According to GGA-PBEsol, the (110) facet of rock-salt PbS (14.6 Å thick film) has an average nearest-neighbor distance of 2.837 Å, a film thickness (nucleus to nucleus) of 12.33 Å and a shortest interatomic contact of 2.775 Å.
According to r²SCAN, a thin film exposing the (010) face of PdNiSi2 (slab thickness of about 11 Å, indexed in the ordered cell, Si atoms nearest the surface replaced with Ge) has a D(E) averaged from about 0.2 eV below to about 0.2 eV above EF of 0.409 states/eV per atom.
According to RPBE, the (001) surface of LiH in Fm-3m (22.1 Å film) has a CBM depth below vacuum of 1.51 eV.
According to LDA, a neutral gallium monovacancy (site 1 of 2) in InGaAlN3 in P3m1 (vs. pure elements, 36 atoms/cell) (remark: doubtful: it includes the strain energy of another functional's geometry) has a formation energy E_f of 7.58 eV.
At the r2SCAN+D3(BJ) level, sulfur-site nitrogen (site 5 of 6) in NbSnS3Se in Cm (1 out of 18) shows a D(E) averaged from about 0.4 eV below to about 0.4 eV above EF of 0.218 states/eV per atom.
At the PBE+D3(BJ) level, a sheet of In2SeS in R3m (4 layers) (remark: doubtful) shows a CBM depth below vacuum of 5.15 eV.
According to MACE-MPA-0 (machine-learned potential), anti-CdI2-type Ti2O in P-3m1 has an atomic volume of 12.2 Å^3/atom.
At the rSCAN level, MnCoSn2O6 in R3 (remark: not the ground state) shows a largest on-site spin moment of 4.500 μB.
According to GGA-PBE, the (010) surface of CoCuGeSi in Pmn21 (16.9 Å film) has a surface energy per unit area of 1.38 J/m2.
At the SevenNet-l3i5 (machine-learned potential) level, a neutral carbon monovacancy (next to 3 Ti and 3 Zr) in ZrTi2C3 in P-3m1 (vs. pure elements, 24 atoms/cell) shows a formation energy E_f of 0.56 eV.
According to PET-OMat-S+D3(BJ) (machine-learned potential), ordered Bi2SeS1.5Te0.5 in Cm has a polycrystalline shear modulus in the Voigt-Reuss-Hill approximation of 15.93 GPa, an aggregate Young's modulus Y (VRH) of 40.07 GPa, a highest phonon frequency at q = 0 for the cell used in the calculation of 232.4 cm^-1 and an alloy formation enthalpy from the C2/m parent compounds Bi4Se5Te and Bi4S5Te of -1.037 meV atom⁻¹.
According to Vashishta (force field), the (010) facet of SiO2 in Cc (4.4 Å thick film) has a surface energy per unit area of 0.31 J/m2. When SiO2 (amorphous) is measured, the mean surface energy is 0.27 J/m² (surface enthalpy).
According to GGA-PBEsol, molybdenum-site chromium in MoRu in P-6m2 (1 out of 18) has a ΔE_sub of 0.19 eV.
At the GGA-PBEsol level, Si4CGe3 in Cm shows a D(E) averaged from about 0.2 eV below to about 0.2 eV above EF of 0.083 states/eV per atom.
At the r²SCAN level, a neutral O vacancy (5-fold site) in KNbO3 in Amm2 (30-atom cell) (remark: doubtful: the moment doesn't fit the electron count, so bands are partly filled on this k-mesh) shows a net spin magnetization integrated over the cell of 0.784 μB and a largest on-site spin moment of 0.110 μB.
At the GGA-PBE level, the (100) facet of ordered Zr0.5Ti0.5O2 in I-4m2 (3.9 Å thick film) shows an E_vac − E_VBM of 7.19 eV.